Computed values

1. am-InGaZnO4, O atom (bonded to 1 In and 2 Zn; 3.22 Å from the defect) at an O vacancy holding one H (charge +1; as H on metal; the missing O was bonded to 1 In and 3 Zn; nearest metals Zn at 1.8 Å, Zn at 2.0 Å, In at 2.2 Å, Zn at 2.6 Å and Ga at 3.3 Å): DFT-r2SCAN (remark: such values missed their lab check; a learned potential made the glass) ¹⁷O quadrupolar coupling constant C_Q 5.29 MHz, EFG asymmetry parameter η 0.53